DFT results

## the reaction SiH2I* → SiHI* + H* on Si-terminated IrSi(011) (axes b < a < c)
harmonic transition-state theory on r²SCAN+rVV10//rev-vdW-DF2 results
remark: the same calculation in rev-vdW-DF2 missed its lab check on barriers
log₁₀ of the forward rate constant kf (s⁻¹) at 200 °C: 10.7
log₁₀ of the forward rate constant kf (s⁻¹) at 300 °C: 11.2
log₁₀ of the forward rate constant kf (s⁻¹) at 400 °C: 11.5
log10 of the reverse rate constant in s⁻¹ at 300 °C, per site at unit coverages: 8.0

## Kr–Te pair (neutral atoms, isolated), lowest state found, φ defined by V(r) = (Z_1Z_2e²/4πε_0r)φ(r)
scalar-relativistic r²SCAN results
remark: not checked against measurements
V(r)/[Z₁Z₂e²/(4πε₀r)] at a separation of 0.3 Å: 0.122
V(r)/[Z₁Z₂e²/(4πε₀r)] at a separation of 0.35 Å: 0.0975
V(r)/[Z₁Z₂e²/(4πε₀r)] at a separation of 0.4 Å: 0.0776
V(r)/[Z₁Z₂e²/(4πε₀r)] at a separation of 0.45 Å: 0.0618
V(r)/[Z₁Z₂e²/(4πε₀r)] at a separation of 0.5 Å: 0.0503
V(r)/[Z₁Z₂e²/(4πε₀r)] at a separation of 0.6 Å: 0.0348

## P–Cr pair (neutral atoms, isolated), lowest-lying state found, unrestricted orbitals
scalar-relativistic CCSD(T) results
remark: unlike r2SCAN's
number of excess majority-spin electrons at a distance of 0.7 Å: 3
number of excess majority-spin electrons at a distance of 0.8 Å: 1

## cubic Y2O3 in Ia-3, interstitial H, charge 0, spin 1/2, about C3 symmetry, nucleus: Y with 6 O at 2.25 to 2.32 Å, 4.14 Å from the atom with the most spin, mean of 3 alike
DD-PBE0 on HSE06 geometries results
remark: this charge is never the stable one; the isotropic part lacks core polarization
⁸⁹Y Fermi contact coupling a_iso: -0.18 MHz
Y-89 axial HFCC b (A∥ = a_iso + 2b): -0.17 MHz